First-principles data

crystal; system; method; remark; result
methyl-terminated amorphous SiO2 with residual OH (2.8 Si-CH3 and 1.4 OH per nm²), a model of SiOCH; "reaction ethanedithiol → C2H5S2* + H* (by S-H scission, opening one of the surface's Si-O bonds; ethanedithiol = 1,2-ethanedithiol), surface cell area 1.45 nm²"; HSE06-D3(BJ)//r2SCAN+rVV10; "r2SCAN+rVV10 missed its lab check on barriers; one patch of a glass that a learned potential made; the slab may have a lower form"; "activation barrier (from the adsorbed state) 1.44 eV; transition-state energy (relative to the separated reactants) 0.49 eV"
otherwise clean Si(001)-2×1, strained by +3.0% in its plane; reaction H* + H* → H2(g) (recombinative desorption) at the two atoms of one dimer (Si-H and Si-H), 2.51 nm² cell; HSE06-D3(BJ)//r2SCAN+rVV10; r2SCAN+rVV10 missed its lab check on barriers; "activation barrier 2.46 eV; reverse barrier (from the adsorbed products) 0.43 eV"